Calculations on V_OH defect (one H inside an O vacancy) in amorphous InGaZnO4 (3 sites averaged, local shell In3Ga1) with HSE06 (remark: a learned potential made the glass; not checked against measurements; in r2SCAN it would probably ionise first at some sites) yield a lowest single-hop barrier (charge +1, H moves among the metals) of 1.89 eV. Calculations on YCp3 adsorbed on α-cristobalite SiO2(101) with 4.9 single silanols per nm² (molecularly adsorbed at 0.61 per nm²) with r2SCAN+rVV10 yield a deformation energy of the surface of 0.21 eV, a deformation energy of the adsorbate of 0.20 eV, an interaction energy of the deformed adsorbate and surface of -1.89 eV and a nonlocal dispersion term of the adsorption energy of -0.59 eV.